When a free-standing (100) slab of polar orthorhombic (Pca21) ZrO2 with 6 cation layers (c-axis polarization, 3 H2O added to each side of the slab, in-plane cell area 26 Å²) is calculated with r2SCAN+rVV10 (remark: not checked against measurements; some molecules are loosely bound and turn easily; sensitive to the arrangement of H), the cation interlayer relaxation Δd_1,2 vs. bulk (counted from the higher-E_vac surface) is 0.1 %, the cation interlayer relaxation Δd_2,3 vs. bulk (counted from the higher-E_vac surface) is 0.0 %, the cation interlayer relaxation Δd_3,4 vs. bulk (counted from the higher-E_vac surface) is 0.0 %, the cation interlayer relaxation Δd_4,5 vs. bulk (counted from the higher-E_vac surface) is 0.0 % and the cation interlayer relaxation Δd_5,6 vs. bulk (counted from the higher-E_vac surface) is 0.1 %.